Simulation summary

| Crystal | Symmetry | Case | observed | Theory | Remark | Mean electron effective mass [electron masses] |
|---|---|---|---|---|---|---|
| Sb2Ge2Se2S3 | P3m1 | - | - | r2SCAN+rVV10 | - | 0.19 |
| trigonal Li2ZrF6 | - | +1% equibiaxial strain in (0001), other strain components zero | - | DFT-LDA | doubtful | 4.34 |
| TiO2 | Fm-3m | fixed ZrO2 cell | unstrained TiO2 (anatase, I41/amd): electron mass = 1 m_e (approximate) | DFT (PBEsol) | - | 0.88 |
| ordered Sn0.5Ge0.5S2 | P-3m1 | sheared by +3.38% between the [11-20] and [0001] axes | - | vdW-DF-cx | doubtful | 0.36 |
| ordered Ge0.5Si0.5O2 | P2_1/c | - | - | GLLB-SC | - | 0.39 |
| PI3 | R-3 | - | - | rev-vdW-DF2 | doubtful | 0.71 |
| YSc2In3N6 | C2/m | +1.5% biaxial strain in the (010) plane | - | revTPSS | - | 0.19 |
| W2MoO9 | Cmmm | +2% equibiaxial strain in (001) | - | DFT (PBE) | doubtful: the gap is so narrow that the bands may be inverted | 0.24 |
| LuHfNO2 | Pmma | - | - | DFT (PBEsol) | - | 0.32 |
| ordered InGa0.5Al0.5O3 | P-6m2 | uniaxially strained by -0.8% along [0001] | - | DFT-LDA | - | 0.22 |
| Li4SrSe2I2 | P4/mmm | +1% uniaxial strain along [110] | - | DFT (PBEsol) | - | 0.56 |
| Pb3SeO6 | Cmcm | - | - | r2SCAN+rVV10 | - | 0.57 |
| ordered InTe0.5Se0.5 | P-6m2 | - | - | r2SCAN+D3(BJ) | - | 0.10 |
| Cr2O3 | R-3c | +2.25% uniaxial strain along [11-20] | - | DFT (PBEsol) | doubtful: the k-points may have missed a band edge, or a crossing of bands | 1.76 |
| ordered In0.25Ga0.75S | P3m1 | - | - | PBE+D3(BJ) | - | 0.18 |
| half-Heusler ScNiSb | F-43m | - | - | DFT (PBE) | doubtful: the gap is so narrow that the bands may be inverted | 0.82 |